formula	space group	system	method	bulk modulus [GPa]	measured
2H-SnS2	P-3m1	+1% biaxial strain in the (0001) plane	PBE+D3(BJ)	35	unstrained SnS2 (P-3m1): bulk modulus 27.9 GPa
ε-ZrH2	-	-	DFT (PBEsol)	141	bulk modulus 125 GPa
PbCdSe2	R-3m	-	PET-OMat-S (machine-learned potential)	53	-
BaMg2As2	C2/m	-	DFT (PBEsol)	49	-
SrCd2As2	P-3m1	-	DFT (PBEsol)	54	-
AgAl3	I4/mmm	-	DFT (PBEsol)	92	-
HgAl2Te4	I-4	-	DFT (PBEsol)	30	-
SrCd2Si2	I4/mmm	-	DFT (PBEsol)	61	-
antiperovskite La3InN	-	-	PET-OMAD-S (machine-learned potential)	66	-
AuAg2Sb	P3m1	-	DFT (PBEsol)	101	-
PtBiSe	P2_13	-	DFT (PBEsol)	108	-
AgCuAl3	P3m1	-	SevenNet-0 (machine-learned potential)	93	-
cubic BAs	F-43m	+0.8% biaxial strain in the (111) plane	DFT (PBEsol)	132	unstrained BAs (cubic, F-43m): bulk modulus 148 GPa
Zr2VCN2	P3m1	-	PET-MAD-S 1.6 (machine-learned potential)	231	-
Cu3ScGa2O6	C2/m	-	DFT (PBEsol)	158	-
Au	Fm-3m	-	DFT (PBEsol)	176	bulk modulus 173.2 GPa (298 K, isothermal)